DFT results

Formula, Symmetry, Functional, Remark, Magnetic moment [μB per atom]
Ni6GeSi, P4/mmm, r2SCAN+rVV10, the magnetic order is undecided, 0.03
ditantalum carbide, P63/mmc, r²SCAN, -, 0.00
Hg4Ti6Ta4O25, P2, r2SCAN+U, -, 0.00
Ti4O5, I4/m, r2SCAN+U, -, 0.00
MgSnS2, Cmc21, HSE06+D3, -, 0.00
BiIn3O6, Ia-3, r²SCAN, -, 0.00
CsNi3Ge3, P-3m1, r2SCAN+rVV10, the magnetic order is undecided, 0.02
Cu11Se6, P-1, r²SCAN, -, 0.00
Re2RuC, P-6m2, r²SCAN, -, 0.00
ScAsO3, R-3, r2SCAN+rVV10, -, 0.00
NaInTe2, I4/mcm, HSE, -, 0.00
TlGdSe2, Fd-3m, r²SCAN, -, 0.00
Zn3PbSn2P6, Fdd2, r2SCAN+rVV10, -, 0.00
HfTaMoPb, C2/m, r²SCAN, -, 0.00
1T''-niobium(IV) telluride, -, optB86b-vdW, -, 0.00
La2TaVO6, P21/c, r²SCAN, -, 0.20
AlTa9Se19, Cm, r2SCAN+D4, the magnetic order is undecided, 0.00
Ti2V10W3Ag5, P4/nmm, r²SCAN, -, 0.00
TlY(C2O4)2·4H2O, I41/a, r²SCAN, -, 0.00
HfSiTe, P4/ncc, r2SCAN+D4, -, 0.00
Ba2Ti3O8, Cmmm, r²SCAN, -, 0.00
Rb8AuMo8Sb7O48, C2, r²SCAN, -, 0.00
YOsAl2, Cmcm, r²SCAN, -, 0.00
BaAl2As2, P63/mmc, DFT-LDA, -, 0.00
NaYbAlH2F4, P321, r²SCAN, -, 0.00
Li2AgAlAs2, P42/nnm, r2SCAN+rVV10, -, 0.00
Er3Zn4Si4, C2/m, GGA-PBEsol, 4f moments left out, 0.00
Ba2WO2N2, Pnma, r²SCAN, -, 0.00
NaSrScZrZn6, R3m, r2SCAN+rVV10, -, 0.00
RbBaSrYTi4O12, P2/c, HSE, -, 0.00
Ni3Pt8Cu, P-3m1, r²SCAN, -, 0.00
TmPt9Sn2, P-3m1, r²SCAN, 4f moments left out, 0.00